| Crystal | Symmetry | Theory | Remark | Result |
|---|---|---|---|---|
| MgBe2Ta2N4 | R-3m | an independent-particle absorption spectrum (r2SCAN+rVV10, shifted to HSE06's gap) | - | refractive-index anisotropy at 589 nm 0.671; refractive index n (λ = 589 nm) 3.46; calculated blueshift of the optical absorption onset from the electronic band gap 0.35 eV |
| SnF3 | Fm-3m | r2SCAN+rVV10 with independent particles and HSE06's gap, where absorption reaches 1 per μm | by direct transitions alone, 0.56 eV above the indirect gap | E(α = 1 μm⁻¹) 4.62 eV |
| Y5InGe2 | Cmcm | r2SCAN meta-GGA | - | Fermi velocity 1.51 10⁵ m/s |
| KBeAs | P6_3/mmc | r2SCAN+rVV10 | - | net magnetization 0.0 μB per atom |
| MgMoTeO6 | P21212 | r2SCAN meta-GGA | - | optical dielectric constant calculated with r2SCAN 4.23 |
| Sr2Be2AsP3 | Imm2 | r2SCAN meta-GGA | - | calculated bandgap 0.3 eV |
| Gd2Ni3B6 | Cmmm | r2SCAN meta-GGA | - | net magnetization 1.3 μB per atom |
| Ti(SeO3)2 | Pa-3 | HSE06 hybrid DFT | - | formation energy -1.6 eV atom⁻¹ |